compound  case  method  remark  relaxation volume in charge state 0 [Å^3]  dE_f/dε for biaxial strain in the (001) plane, tension positive, q = 0 [meV/%]  formation energy change per unit tensile strain under [110] uniaxial stress, defect charge 0 [meV/%]
ZnTe (zinc telluride)  Co-on-Zn substitution, charge-state-specific ground-state geometry  r²SCAN  not checked against measurements  -3.8  11  5